α-cristobalite SiO2(101) slab bearing 4.9 single silanols (≡Si-OH) per square nanometer of surface, band of the symmetric C-H stretch of CH3 bonded to C (6 modes per cell) at the reacting site after the step O-H* + Mo(NtBu)2(NMe2)2 → O-Mo(NtBu)2(NMe2)* + HNMe2, 1.6 nm² supercell by rev-vdW-DF2 (remark: such values missed their lab check in r2SCAN+rVV10; the product may have lower forms) -> harmonic wavenumber (intensity-weighted mean) 2941 cm-1
otherwise H-covered Si(110), band of the bend of SiH bonded to Ge and two Si (2 modes per cell) at the reacting site before the step SiH4(g) → SiH3* + H* (at two bonded surface atoms (bare Ge and bare Ge)), 1.3 nm² cell by DFT (PBEsol) -> harmonic wavenumber (intensity-weighted mean) 583 cm-1